According to transition-state theory on HSE06-D3(BJ)//r2SCAN+rVV10, the reaction Si-H* + SiMe3Cl → Si-SiMe3* + HCl (ligand exchange on a hydrogen-ended surface) on Si(100) (2×1) surface with two H per dimer, one on each dimer atom (1.18 nm² slab cell) (remark: not checked against measurements) has a log10 r (r in s⁻¹ per free site), from the gas phase at 1 Torr and 100 °C of -18.0, a log10 r (r in s⁻¹ per free site), from the gas phase at 1 Torr and 200 °C of -13.9, a log10 r (r in s⁻¹ per free site), from the gas phase at 1 Torr and 300 °C of -11.3, a log10 r (r in s⁻¹ per free site), from the gas phase at 1 Torr and 400 °C of -9.4, a log₁₀ of the first-order rate constant for reaction from the adsorbed state, in s⁻¹, at 100 °C of -11.8 and a log₁₀ of the first-order rate constant for reaction from the adsorbed state, in s⁻¹, at 200 °C of -6.7.

According to transition-state theory on rev-vdW-DF2//r2SCAN+rVV10, the reaction O-H* + SiH3(NSi2H6) → O-SiH3* + disilazane (first ligand exchange) on non-crystalline SiO2 with 4.1 surface OH per nm² (1.45 nm² slab cell) (remark: r2SCAN+rVV10 missed its lab check on barriers; one patch of a glass that a learned potential made) has a log10 r (r in s⁻¹ per free site), from the gas phase at 1 Torr and 100 °C of 1.4, a log10 r (r in s⁻¹ per free site), from the gas phase at 1 Torr and 200 °C of 0.9, a log10 r (r in s⁻¹ per free site), from the gas phase at 1 Torr and 300 °C of 0.6, a log10 r (r in s⁻¹ per free site), from the gas phase at 1 Torr and 400 °C of 0.5, a log₁₀ of the first-order rate constant for reaction from the adsorbed state, in s⁻¹, at 100 °C of 5.4 and a log₁₀ of the first-order rate constant for reaction from the adsorbed state, in s⁻¹, at 200 °C of 6.6.